First-principles data

## Ti4MoBi [C2/m], (010) surface, 5.1 Å film
LDA results
remark: doubtful: it includes the strain energy of another functional's geometry
specific surface energy: 2.1 J/m²

## FeZn2 [No. 141], (001) facet, 16.3 Å film
PBEsol results
specific surface energy: 2.0 J/m²